Simulation summary

Crystal & Case & Functional & Remark & (+3/+2) charge transition level above the VBM of In0.5Ga0.5As [eV] \\
\hline
near-interface V_As at the cation-terminated In0.5Ga0.5As(001)/Al2O3 interface & 4.9 Å into the In0.5Ga0.5As from interface 1, the upper cation-terminated (001) face of In0.5Ga0.5As against Al2O3, at a site bonded to 2 Ga + 2 In & TASK & one site in one model; one charge is only metastable; not converged with the cell's size; the same calculation in HSE06 missed its lab check & -0.37 \\